Calculated properties

the aqueous cleavage of the Ga-O bond of Ga(OH)2(H2O)-OGa(OH)2(H2O) (a cluster model of Ga2O3) by NH2OH (by its O), 3 further explicit waters, etchant at 1 mol/L, a path on which the metal first binds the new group | ωB97M-V/SMD//B3LYP-D4 (remark: this method missed its lab check; the change with temperature is unreliable; the metal has fewer neighbors than in many solids, so may react far more easily than its film; the metal may hold too few waters; ωB97M-V's barriers on metals are below measured ones; forms with a further bridge, which can be much lower, were left out) | overall free-energy barrier ΔG‡ (80 °C, largest climb from the reactants or any earlier minimum) 30.7 kJ/mol | log10 of the per-bond transition state theory rate in s⁻¹ at 80 °C in 1 M etchant 8.3
bare Mo(110), band of the antisymmetric C-H stretch of CH3 bonded to three Mo (one mode per cell) at the reacting site before the step Me* → CH2* + H* (earlier: Me is adsorbed alone), 1.1 nm² cell | rev-vdW-DF2 (remark: not checked against measurements) | per-cell infrared absorption intensity for light polarized normal to the surface 0.0 km/mol
Si0.5Ge0.5(100) passivated with OH on the Si end and H on the Ge end of every dimer, switching sides from one dimer to the next in the row, O atom (in CO; bonded to C) of reacted CO (inserted into a surface Ge-Si bond), surface concentration Γ = 0.82 nm⁻² | r2SCAN on r2SCAN+rVV10 geometries (remark: one random arrangement of the alloy; other products may be lower) | atoms-in-molecules (AIM) charge on O in the ground state -1.13 e
RhSi [Pnma], randomly placed interstitial C atoms, 6.0 per 100 lattice sites | r2SCAN on PBEsol geometries (remark: the interstitials may not be on their most stable site; a cell changed shape, which a film might not allow) | density of states at the Fermi level 0.27 states/(eV atom)
Ni diffusion along the Σ9 (221)[1-10] STGB in fcc Al | DFT-PBEsol (remark: the same calculation in r2SCAN missed its lab check) | [1-10] diffusion activation energy, migration plus any defect formation 0.64 eV | [11-4] diffusion activation energy, migration plus any defect formation 1.25 eV | change in diffusion activation energy from bulk to boundary (direction of lowest activation energy) -0.98 eV | activation energy in the easiest direction minus the bulk value, plus the segregation energy -1.79 eV
Fe(CO)3 + PH3 dissociation channel of the isolated Fe(CO)3(PH3) molecule | CCSD(T)//ωB97X-D3(BJ) (remark: not checked against measurements; some of this molecule's thresholds have a large triples correction; a ground state's spin is unsure; spin-contaminated) | bond dissociation energy at 0 K 1.38 eV
reaction SiH2Cl2* → SiH2Cl* + Cl* on Si-terminated PtSi(011) (axes b < a < c) precovered with 3.8 CH3 per nm², supercell area of 1.58 nm² | rev-vdW-DF2 (remark: not checked against measurements) | energy of reaction with all species adsorbed separately -1.39 eV
amorphous indium-gallium oxide (1:2 In:Ga), O atom (bonded to 2 In and 2 Ga; 2.44 Å from the defect) at an O vacancy (charge 0; the missing O was bonded to 1 In and 2 Ga; nearest metals Ga at 1.5 Å, In at 1.5 Å, Ga at 2.5 Å, Ga at 3.3 Å and In at 3.4 Å) | HSE06 on r2SCAN geometries (remark: such values missed their lab check; a learned potential made the glass) | ¹⁷O NMR quadrupolar coupling parameter C_Q 2.89 MHz
t-Hf0.5Zr0.5O2 (001) slab in vacuum (P42/nmc, 6 cation layers), Miller indices referred to a 3.6 × 3.6 × 5.2 Å cell, alternating Hf and Zr planes, 1 O each replaced by 2 Cl per surface per 26 Å² cell | one-shot HSE06 on r2SCAN+rVV10 orbitals and geometries (remark: not checked against measurements; it may have no barrier to the lower form; only metastable) | surface energy γ (mean of both faces, relative to the crystal and free HCl and H2O at 0 K) 1.24 J/m2 | energy measured from bulk monoclinic (P21/c) and reservoirs of free HCl and H2O at 0 K 455.2 meV per cation
tetragonal (P42/nmc) HfO2 with C on 1.56% of the anion sites and compensating vacancies on 1.56% of the O sites, stress-free, Hf32CO62 cell | DFT (LDA) (remark: not checked against measurements) | min(a_pc, b_pc, c_pc) 5.013 Å | intermediate axis length of the pseudocubic unit cell 5.013 Å | pseudocubic long-axis length 5.084 Å
H_i in the interfacial region of GeO2 on Ge(001), z = 0.3 Å into a-GeO2 (z = 0 at interface 2), nearest bonded atoms 1 O at q = +1 and 1 Ge at q = -1 | DFT-HSE06 (remark: one site in one model; its rebonding leaves an atom further out short of a bond; this method missed its lab check) | isotropic part of the 73Ge hyperfine tensor at the atom with the largest spin, charge state 0 -159.7 MHz
I-substituted H:Si(100)-(2×1) (0.8 I/nm² replacing H, originally one H per dimer atom), recoil ejection of SiI from the surface, 33.0 eV of recoil energy imparted along the outward normal to the entire SiI moiety, attached via 3 Si–Si bonds with its Si lying 2.29 Å beneath the topmost atom, 1.18 nm² simulation cell, 0 K, single run | r2SCAN molecular dynamics | magnetic moment summed over the atomic spheres of the SiI at 60.8 fs 0.00 μB | magnetic moment summed over the atomic spheres of the SiI at 70.02 fs 0.00 μB | magnetic moment summed over the atomic spheres of the SiI at 79.38 fs 0.06 μB
hydroxylated m-ZrO2(001) surface with 7.5 nm⁻² of bridging OH, reaction O-TiCl3* + H2O → O-TiCl2(OH)* + HCl (co-reactant's ligand exchange; following O-H* + TiCl4 → O-TiCl3* + HCl; the grafted Ti is bonded to two O and one OH of the surface), cell area 1.07 nm² | RPBE//r2SCAN+rVV10 (remark: r2SCAN+rVV10 missed its lab check on barriers; a lower path may exist; the barrier may be largely the molecule's release from another site) | activation energy, greatest rise from a minimum to a saddle point 1.34 eV | E(TS) − E(separated reactants) 0.85 eV | barrier of the reverse reaction (largest minimum-to-saddle energy rise) 0.32 eV
interstitial H near the interface of nitrided SiO2 on Si(110), z = 5.1 Å into a-SiO2 (z = 0 at interface 2), nearest bonded atoms 1 O at q = +1 and 1 Si at q = -1 | DFT-HSE06 (remark: one site in one model; its depth differs with its charge) | M_tot (spin) for charge state +1 0.00 μB | d(H–O), shortest bond of the H atom, q = +1 0.984 Å | IAO charge of the H atom, charge state +1 0.44 e
H2O2-mediated oxidation of the silicon model compound SiH(SiH3)2–H at the Si–H bond in aqueous solution, no further explicit waters, etchant at 1 mol/L, one-step oxidation | ωB97M-V/C-PCM//B3LYP-D4 (remark: this method missed its lab check; the change with temperature is unreliable) | log10 of the per-bond transition state theory rate in s⁻¹ at 80 °C in 1 M etchant -14.4
amorphous indium-zinc oxide (1:2 In:Zn), In atom (bonded to 5 O at 2.10 to 2.24 Å), defect-free, melt-quenched sample 4 | DFT-r2SCAN (remark: such values missed their lab check, which had only other elements; a learned potential made the glass) | C_Q (e²qQ/h) of ¹¹⁵In -122 MHz | asymmetry η_Q of the quadrupole coupling tensor 0.57
NH3 on NH-precovered Ru(10-15) (8.9 NH/nm²), supercell area of 1.35 nm² | rev-vdW-DF2 (remark: this method missed its lab check on clean surfaces) | chemisorption or physisorption energy (negative if bound) -0.88 eV | shift in adsorption energy vs. the clean surface (positive if weaker) 0.46 eV
single Mg atom on freestanding 1H-WSe2 monolayer with two adjacent Se column vacancies (four Se atoms missing), saddle-point geometry for through-sheet diffusion | r2SCAN+rVV10 | out-of-plane distance from the centre plane of the sheet 3.62 Å | Mg Bader charge 0.96 e | Hirshfeld spin population of Mg, N↑ − N↓ 0.73 μB | M_tot 0.0 μB | closest Mg–Se distance 2.60 Å | ΔE_def(sheet) 0.56 eV
amorphous In-Ga oxide (In:Ga = 2:1), O atom (bonded to 1 In and 2 Ga; 3.45 Å from the defect) at an O vacancy (charge 0; the missing O was bonded to 3 In; nearest metals In at 1.6 Å, In at 1.9 Å, In at 2.3 Å, In at 3.3 Å and In at 3.5 Å) | DFT-r2SCAN (remark: not checked against measurements; a learned potential made the glass; with the core hole its sign may differ) | initial-state O 1s core-level shift (CLS) from the mean O binding energy in the defect-free film -0.55 eV | ΔE_B(O 1s, initial state) with respect to the same site in the defect-free cell -0.28 eV
θ-tantalum nitride, He_i, in the most stable geometry along its diffusion pathway | DFT-r2SCAN (remark: a doubtful electronic state; not checked against measurements) | Ω_rel 4.6 Å³
indium phosphide (InP), Ga_P, charge -1, spin 1/2, about C1 symmetry, nucleus: In with 1 Ga at 2.53 Å and 3 P at 2.57 to 2.61 Å, 2.53 Å from the atom with the most spin | DFT-HSE06 (remark: the isotropic part lacks core polarization) | A_iso(¹¹⁵In) 58.6 MHz | ¹¹⁵In anisotropic HF coupling A_aniso (A∥ = A_iso + 2A_aniso) 13.6 MHz
bare anatase TiO2(101), I atom (bonded to Ti of the surface) of reacted SiH2I2 (split into H2ISi (on O and Ti) and I (on Ti)), coverage 0.86 per nm² | HSE06 ΔSCF on r2SCAN+rVV10 geometries (remark: not checked against measurements; other products may be lower) | I 3d5/2 binding energy shift relative to I bonded to Si in gas-phase SiH2I2 -2.72 eV
one Sr atom on free-standing monolayer 1T-PtSe2 with one Pt vacancy, where it lands from above, in a periodic sheet of 47 atoms | HSE06+rVV10 on r2SCAN+rVV10 geometries | top filled electronic level, measured from the vacuum level on the side where the atom sits -4.88 eV | LUMO energy referenced to vacuum at the atom-bearing face -3.69 eV
uncoated AlN(10-10) substrate, ordered monolayer of the phosphonic acid C6H7O3P (R-PO(OH)2 → RPO3H* + H*, R = phenyl, H* on a surface anion), Γ = 3.24 molecules nm⁻², 1/cell | BEEF-vdW on rev-vdW-DF2 geometries (remark: this kind of calculation missed its lab check; such changes were mostly too negative; protons moved, so the layer isn't quite the equation's product) | coating-induced vacuum level shift without band bending 0.88 eV